Computed values

Within ωB97X-D3(BJ), the encounter complex for gas-phase conversion of MoF6 and AlI3 into MoF5I and AlFI2 by ligand exchange (spin multiplicity 1) is found to have a S − ΣS(free reactants) at 298 K, 1 bar of -146.5 J/(mol K) and a Hirshfeld charge of the first reactant fragment of 0.25 e.
Within ωB97X-D3(BJ), the product complex of the gas-phase oxygen transfer Ir(EtCp) + N2O → IrO(EtCp) + N2 (triplet electronic state) is found to have a S − ΣS(free reactants) at 298 K, 1 bar of -155.4 J/(mol K), a length of the shorter additional bond between the reactants (Ir-N) of 1.98 Å, an Ir–N Mayer bond order (shorter extra bond linking the reactants) of 0.67, an iridium–nitrogen interatomic distance (longer additional reactant–reactant bond) of 3.08 Å, an Ir–N Mayer bond order (longer extra bond linking the reactants) of 0.13 and a Hirshfeld charge of the first reactant fragment of 0.23 e.
Within ωB97X-D3(BJ), the reactant complex of the gas-phase oxidative addition NbCp(CO)3 + Si2H6 → Nb(SiH3)2Cp(CO)3 (spin multiplicity 1) is found to have a S − ΣS(free reactants) at 298 K, 1 bar of -165.0 J/(mol K), a Nb···H separation in the additional bonding contact between the reactants of 1.81 Å, a MBO of the extra Nb–H bond between the two reactants of 0.47, a C···Si separation in the additional bonding contact between the reactants of 2.63 Å, a MBO of the extra C–Si bond between the two reactants of 0.14 and a Hirshfeld charge of the first reactant fragment of 0.13 e.
an intermediate of the gas-phase reaction Si(CH3)3(N(CH3)2) + Si(NH2)4 → Si(CH3)3(NH2) + Si(NH2)3(N(CH3)2) (singlet, with both the old and the new bonds; second reactant: a molecular model of an amino group; surface modeled: silicon nitride) was studied in ωB97X-D3(BJ), where its S − ΣS(free reactants) at 298 K, 1 bar equals -215.5 J/(mol K) and its Hirshfeld charge of the first reactant fragment equals 0.07 e.
Within ωB97X-D3(BJ), the prereaction complex for gas-phase formation of CuI and HCl from CuCl and HI by protonolysis (spin multiplicity 1) is found to have a S − ΣS(free reactants) at 298 K, 1 bar of -114.8 J/(mol K) and a Hirshfeld charge of the first reactant fragment of -0.24 e.
a ligand-exchange intermediate for Al(CH3)2Cl(g) + AlI3(g) → Al(CH3)ClI(g) + Al(CH3)I2(g) (singlet state, old and new bonds both present) was studied in ωB97X-D3(BJ), where its S − ΣS(free reactants) at 298 K, 1 bar equals -187.0 J/(mol K), its length of the additional Al–Al bond between the two reactants equals 2.80 Å, its aluminum–aluminum Mayer bond order for the additional bond joining the two reactants equals 0.17 and its Hirshfeld charge of the first reactant fragment equals 0.00 e.
Within ωB97X-D3(BJ), the reactant complex for gas-phase oxidative addition of SiH2Cl2 to Mo(CO)5 to give Mo(SiH2Cl)Cl(CO)5 (spin multiplicity 1) is found to have a S − ΣS(free reactants) at 298 K, 1 bar of -165.5 J/(mol K), a Mo···H separation in the additional bonding contact between the reactants of 1.77 Å, a MBO of the extra Mo–H bond between the two reactants of 0.44 and a Hirshfeld charge of the first reactant fragment of 0.16 e.
Within ωB97X-D3(BJ), the product complex of the gas-phase ligand exchange Ru(Me-amd)2(CO)2 + BH3 → RuH(Me-amd)(CO)2 + BH2N(C(CH3)(NCH3))(CH3) (singlet; Me-amd: N,N'-dimethylacetamidinate) is found to have a S − ΣS(free reactants) at 298 K, 1 bar of -205.8 J/(mol K), a Ru···B separation in the additional bonding contact between the reactants of 2.58 Å, a MBO of the extra Ru–B bond between the two reactants of 0.28, a Ru···H separation in the additional bonding contact between the reactants of 1.78 Å, a MBO of the extra Ru–H bond between the two reactants of 0.34 and a N···B separation in the additional bonding contact between the reactants of 1.55 Å.
Within ωB97X-D3(BJ), the reactant complex of the gas-phase oxidative addition Ir(acac) + SiH2Cl2 → Ir(SiH2Cl)(acac)Cl (singlet; acac: acetylacetonate) is found to have a S − ΣS(free reactants) at 298 K, 1 bar of -160.9 J/(mol K) and a Hirshfeld charge of the first reactant fragment of -0.15 e.
Within ωB97X-D3(BJ), the NbI4···CH3I product complex formed by gas-phase abstraction from NbI5 by CH3 (spin multiplicity 2) is found to have a S − ΣS(free reactants) at 298 K, 1 bar of -131.4 J/(mol K), a Hirshfeld charge of the first reactant fragment of -0.07 e and a net spin population on the first reactant fragment of 1.00.
Within ωB97X-D3(BJ), the product complex of the gas-phase protolysis RhCp(CO)2 + CH3OH → Rh(CH3O)(CO)2 + CpH (spin multiplicity 1) is found to have a S − ΣS(free reactants) at 298 K, 1 bar of -159.3 J/(mol K) and a Hirshfeld charge of the first reactant fragment of 0.28 e.
Within ωB97X-D3(BJ), the reactant complex of the gas-phase ligand exchange Ru(EtCp)(dmpd) + AlH3 → RuH(dmpd) + AlH2(EtCp) (singlet; dmpd: 2,4-dimethylpentadienyl) is found to have a S − ΣS(free reactants) at 298 K, 1 bar of -162.5 J/(mol K), a Ru···Al separation in the additional bonding contact between the reactants of 2.75 Å, a MBO of the extra Ru–Al bond between the two reactants of 0.32 and a Hirshfeld charge of the first reactant fragment of 0.42 e.